gas-phase transition state for the protolysis MoOF<sub>4</sub> + (CH<sub>3</sub>)<sub>3</sub>CNH<sub>2</sub> → MoO((CH<sub>3</sub>)<sub>3</sub>CNH)F<sub>3</sub> + HF, singlet path; ωB97X-D3(BJ); Mo-F distance (breaking bond): 2.40 Å; Mo-F Mayer bond order (breaking bond): 0.33; H-N distance (breaking bond): 1.44 Å; H-N Mayer bond order (breaking bond): 0.26; Mo-N distance (forming bond): 2.06 Å; Mo-N Mayer bond order (forming bond): 0.83
O vacancy with added 2 F near the interface of SiO2 on Si(001) (model 2), 5.2 Å into the amorphous SiO2 from interface 1; HSE06 (remark: one site in one model; shallow levels aren't counted); stable charge across the gap of Si: 0.00 e
bare monoclinic ZrO<sub>2</sub>(-111) substrate, ordered monolayer of the phosphonic acid C6H6F9O3P (R-PO(OH)2 → RPO3H* + H*, R = 1H,1H,2H,2H-perfluorohexyl, H* on a surface anion), 2.25 molecules per nm², 1 per cell; r²SCAN+rVV10 on rev-vdW-DF2 geometries (remark: not checked against measurements; protons moved, so the layer isn't quite the equation's product); reaction energy per molecule (from the uncoated surface and the gas, negative if favourable): -4.31 eV
clean (110) surface of GaAs, neutral Sn atom on Ga's site, 1.35 nm² cell; r²SCAN+rVV10; mean length of the Sn atom's bonds to the host (in the top atomic layer): 2.64 Å; mean length of the Sn atom's bonds to the host (in the second atomic layer): 2.62 Å; mean length of the Sn atom's bonds to the host (in the third atomic layer): 2.60 Å; mean length of the Sn atom's bonds to the host (in the fourth atomic layer): 2.59 Å; mean length of the Sn atom's bonds to the host (in the sixth atomic layer): 2.61 Å
GaP [F-43m], PKA on the Ga sublattice, bonded to 4 P, 144-atom cell at 0 K, kicked along [-1 1 0.2], 43° from pointing at a bonded neighbour, on a line that passes 0.5 Å from the Ga atom 3.8 Å ahead, one trajectory after a recoil of 13.1 eV; r²SCAN molecular dynamics; potential energy over the perfect crystal's (at 6.77 fs): 0.79 eV; potential energy over the perfect crystal's (at 8.7 fs): 1.24 eV; potential energy over the perfect crystal's (at 12.68 fs): 2.23 eV; potential energy over the perfect crystal's (at 19.11 fs): 3.08 eV; potential energy over the perfect crystal's (at 26.09 fs): 3.57 eV; potential energy over the perfect crystal's (at 39.08 fs): 5.85 eV
B4 ZnO, Si-Li pair (Si<sub>Zn</sub>–Li<sub>Zn</sub>), charge +1, Cs symmetry; RPBE at r²SCAN's lattice (remark: further local modes may be missing); mean distance from Si to 4 O neighbours (for the defect's Si): 1.667 Å; mean distance from Li to 3 O neighbours (for the defect's Li): 1.903 Å
Nb4N3 [I4/mmm], dissolved Pd, rich limits set by the pure elements or spontaneous vacancies, ignoring other compounds; RPBE on r²SCAN geometries (remark: the same calculation in r2SCAN missed its lab check); equilibrium activation energy of diffusion by Nb vacancies, from its most stable site (Nb-rich): 4.33 eV; equilibrium activation energy of diffusion by Nb vacancies, from its most stable site (N-rich): 2.96 eV
reaction Ni(CH3C(O)CHC(CH2)O)* → Ni* + CH3C(O)CHC(CH2)O* on Ni/Si-terminated NiSi(010) (axes b < a < c); optB88-vdW//rev-vdW-DF2 (remark: this method puts whole depositions too far uphill); reaction energy (each species adsorbed separately): -0.87 eV
GaAlSb<sub>2</sub> [P-4m2], Ni interstitial, an ordered alloy, with the pure elements as reservoirs; r²SCAN+rVV10 with HSE06 band edges (remark: a lower state may be missing; not checked against measurements); formation energy with Fermi level in mid gap: 1.29 eV; most stable charge with Fermi level in mid gap: 0.00 e
alpha-Al<sub>2</sub>O<sub>3</sub> [R-3c], La-F pair (La<sub>Al</sub>–F<sub>O</sub>), charge +1; r2SCAN (remark: such values missed their lab check); initial-state O 1s binding-energy shift from the perfect crystal (one atom 4.8 Å from the defect's centre): 0.52 eV; initial-state O 1s binding-energy shift from the perfect crystal (one atom 5.5 Å from the defect's centre): 0.50 eV
α-cristobalite SiO2(101) with 2.4 OSiMe3 and 2.4 OH per nm², O atom (in a molecule with no bond to the surface; bonded to H and C; donating an H bond to O) of intact adsorbed CF3COOH, coverage 0.61 per nm²; r²SCAN on r²SCAN+rVV10 geometries (remark: one of several forms of this termination; at best metastable, as a reacted form is lower); Bader charge of O (ground state): -1.25 e; Bader charge of O (with the core hole, counting its charge): -0.76 e; adsorbate's gain of Bader electrons with the core hole (which overstates the charge transfer): 0.11
grain-boundary diffusion of Sb along the (11-22)[1-100] symmetric tilt boundary of hcp Ru; r2SCAN (remark: this method missed its lab check); energy of the substitutional Sb above the most stable state of Sb there: 0.00 eV; energy of the pair of substitutional Sb and a vacancy on Ru sites above the most stable state of Sb there: 1.74 eV
sphalerite-type CdTe, Pd interstitial, in the growth that favours it most, with chemical potentials relative to the elements of -0.35 eV for Pd; r²SCAN+rVV10 with HSE06 band edges (remark: a lower state may be missing; the defect may not keep this charge in a larger cell; not checked against measurements); formation energy with Fermi level at valence band top (charge +2): 1.11 eV
parallel two-layer stack with GaSe (AbbA) below and MgBr<sub>2</sub> (BcA) above, sites lettered from the bottom, anions in capitals, strained to a common lattice; rev-vdW-DF2 (remark: not checked against measurements; sensitive to the choice of valence shells); interlayer spacing between the facing atomic planes: 3.289 Å
an O vacancy with added F near the interface of amorphous HfO2 on amorphous InGaZn4O7, 0.2 Å into the amorphous HfO2 from interface 1; HSE06 (remark: one site in one model; the defect moves or rebonds away from this site; a lower structure may be missing; its depth differs with its charge; not checked against measurements); binding energy (positive if bound) relative to interstitial F 4.1 Å into the amorphous HfO2 (Fermi level at the VBM of amorphous InGaZn4O7): 0.05 eV; binding energy (positive if bound) relative to interstitial F 4.1 Å into the amorphous HfO2 (Fermi level at mid-gap of amorphous InGaZn4O7): 0.05 eV; binding energy (positive if bound) relative to interstitial F 4.1 Å into the amorphous HfO2 (Fermi level at the CBM of amorphous InGaZn4O7): 0.05 eV
amorphous In-Ga-O with In:Ga = 1:2, Ga atom (with a share of the trapped electrons; neighbours O at 1.90, 1.93 and 1.94 Å; nearest metal Ga at 2.62 Å; 1.71 Å from the defect) at an O vacancy with one H 2.3 Å away (charge -1; as H on metal; the missing O was bonded to 1 In and 3 Ga; the metals nearest to the vacant site are Ga at 1.6 Å, Ga at 1.7 Å, Ga at 2.3 Å, In at 2.7 Å and Ga at 3.3 Å); HSE06 ΔSCF on r²SCAN geometries (remark: not checked against measurements; a learned potential made the glass; metals trap two of the electrons, and in HSE06 such forms are almost never as stable as charge +1; without the cell's charged background, about 0.2 eV higher per unit of positive charge); core-level Ga 2p binding-energy shift (relative to its element's mean in the defect-free film): -0.25 eV
O vacancy near the interface of m-ZrO<sub>2</sub>(001) on a-SiO<sub>2</sub>, 0.6 Å into the amorphous SiO2 from interface 2, at a site bonded to 1 Si + 1 Zr; HSE06 (remark: one site in one model); net spin moment (charge state 0): 0.00 μB; shortest distance across the vacancy, Si-Zr (charge state 0): 3.13 Å
Aurivillius-phase SrBi<sub>2</sub>Ta<sub>2</sub>O<sub>9</sub> [Cmc2<sub>1</sub>], In at the Bi position; HSE06 (remark: a further charge may be stable; a lower state may be missing); lowest stable charge: -2 e
clean β-Si<sub>3</sub>N<sub>4</sub>(0001) slab, I atom (bonded to Si of the surface) of reacted SiH2I2 (split into H2ISi (on N and Si) and I (on Si)), coverage 0.67 per nm²; r²SCAN+rVV10 (remark: the surface is metastable, as it has a lower form; other products may be lower); bond length I-Si (to the surface): 2.44 Å; height above the adsorbate-free surface's top heavy atom: 2.0 Å
F diffusion into the Si-terminated TaSi<sub>2</sub>(10-12) surface, the most weakly bound atom of an adsorbed layer of 4.9 F atoms/nm² (5 per cell), with the others left on the surface, from its most stable site on the surface to that up to 2.15 Å deep; RPBE + harmonic transition-state theory on rescaled rev-vdW-DF2 geometries and vibrations (remark: not checked against measurements); log10 of the rate constant in s⁻¹ (200 °C): -29.7; log10 of the rate constant in s⁻¹ (300 °C): -22.4; log10 of the rate constant in s⁻¹ (400 °C): -17.3
Si(001) with an overlayer of HfO<sub>2</sub>, O atom (bonded to 3 Hf at 1.96 to 2.20 Å; 4.5 Å from the defect's centre; 2.2 Å into the amorphous HfO2 from the interface) at an O vacancy (charge 0; 2.7 Å into the amorphous HfO2 from the interface) in a stack; r²SCAN ΔSCF on HSE06 geometries (remark: atoms' shifts narrowly missed their lab check; one small model of the interface); core-level O 1s binding-energy shift (relative to the mean line inside the amorphous HfO2 without the defect): -0.24 eV
4H-SiC, vacancy-S pair (V<sub>Si</sub>–S<sub>C</sub>), 4H polytype, charge -1, spin 1/2, on the hexagonal site of C and the quasi-cubic site of Si, about C1 symmetry, nucleus: C with 4 Si at 1.88 to 1.90 Å, 2.9 Å from the atom with the most spin; DD-PBE0 on HSE06 geometries; isotropic ¹³C hyperfine coupling a: 17.7 MHz; axial ¹³C hyperfine coupling b (A∥ = a + 2b): 4.37 MHz; net spin on the atom (in its Voronoi cell): 0.040 electrons
reaction Co(acac)2* → Co(CH3C(O)CHC(CH2)O)(acac)* + H* on Co/Si-terminated CoSi(100) precovered with 6.4 Cl per nm², 1.56 nm² cell, acac: acetylacetonate; rev-vdW-DF2 (remark: this method missed its lab check on clean surfaces' barriers; any barrier to entering the layer is left out); energy of the transition state relative to the gas-phase reactant: 0.20 eV
Si0.5Ge0.5(100)-(2×1), with one H on each dimer atom, N atom (in C6H18AlN3; bonded to 2 C and Al, and to Si of the surface) of reacted Al(NMe2)3 (inserted into a surface Ge-Si bond), coverage 0.82 per nm²; PBEsol ΔSCF on r²SCAN+rVV10 geometries (remark: not checked against measurements; one random arrangement of the alloy; other products may be lower); core-level N 1s binding-energy shift (relative to N bonded to 2 C and Al in gaseous Al(NMe2)3): 0.88 eV
the reaction MoBr4* + SiH3* → MoBr3* + SiH3Br* on Mo/Si-terminated tetragonal MoSi2(110); rev-vdW-DF2 (remark: this method puts whole depositions too far uphill); reaction energy (each species adsorbed separately): 0.49 eV
gas-phase protolysis Al(CH<sub>3</sub>CH(CH<sub>3</sub>)O)(CH<sub>3</sub>)(OH) + H<sub>2</sub>O → Al(CH<sub>3</sub>CH(CH<sub>3</sub>)O)(OH)<sub>2</sub> + CH<sub>4</sub>; CCSD(T)//ωB97X-D3(BJ) (remark: the same calculation in ωB97M-V missed its lab check on activation energies); activation enthalpy at 298 K (from separated reactants, singlet path): 0.9 kJ/mol
Ti in place of one Mo atom 0.7 Å below the Mo(111) surface; rev-vdW-DF2 (remark: this method missed its lab check on pure metals); substitution energy (Ti taken from solid Ti, Mo returned to solid Mo): -0.49 eV; segregation energy (from the like site 5.2 Å deep, negative if this site is favored): 0.10 eV
hydroxyl-terminated bixbyite In<sub>2</sub>O<sub>3</sub>(111) with 3.4 bridging OH groups per square nanometer, surface In atom (bonded to 5 O; 1.4 Å below the adsorbate-free surface's top heavy atom) beside reacted HCl (split into Cl (on In) and H (on O)), coverage 0.56 per nm²; HSE06 ΔSCF on r²SCAN+rVV10 geometries (remark: its lab check passed, but had no case like this; its calibration, in a metal, may not carry over; other products may be lower); core-level In 3d5/2 binding energy (from the vacuum level of the adsorbate-free surface, calibrated to one measured line): 448.61 eV
monoclinic HfO<sub>2</sub>, Ta-Sn pair (Ta<sub>Hf</sub>–Sn<sub>Hf</sub>), net spin 1 μB at charge 0 and 0 μB at charge -1; DD-r²SCAN (remark: one charge is never the lowest (negative U); the host also self-traps holes; such values missed their lab check); vertical emission energy if radiative (hole capture at charge -1): 3.41 eV; vertical photoionization energy (hole release from charge 0): 5.68 eV
In<sub>3</sub>AlAs<sub>4</sub> [P-43m], Pt at the In position, an ordered alloy; r²SCAN+rVV10; Bader charge of the Pt atom (defect charge +2): -0.30 e; Bader charge of the Pt atom (defect charge 0): -0.31 e
amorphous Ga-Zn-O with Ga:Zn = 1:1, O atom (bonded to 2 Ga and 1 Zn; 2.90 Å from the defect) at an O vacancy (charge +2; the missing O was bonded to 2 Ga and 1 Zn; nearest metals Zn at 2.0 Å, Ga at 2.2 Å, Ga at 2.9 Å, Zn at 3.3 Å and Ga at 3.5 Å); r2SCAN (remark: such values missed their lab check; a learned potential made the glass); quadrupole coupling C_Q of ¹⁷O: 5.15 MHz; field-gradient asymmetry η: 0.37
aqueous-phase oxidative attack of H<sub>2</sub>SO<sub>5</sub> on the Ge–Ge bond of a GeH(OH)<sub>2</sub>-GeH<sub>3</sub> cluster representing germanium, 3 further explicit waters, etchant at 1 mol/L, its parts already together, multistep oxidation; PBE0-D3(BJ)/SMD//B3LYP-D4 (remark: this method missed its lab check; B3LYP-D4 and ωB97M-V disagree, so the saddle may be misplaced; ωB97M-V's barriers for Ge and SiGe are far above those from measured etch rates); Gibbs energy barrier at 25 °C (largest rise from the reactants or any minimum reached first): 77.3 kJ/mol; log10 of the Eyring rate per bond in s⁻¹ (25 °C, 1 mol/L of preassociated etchant): -0.8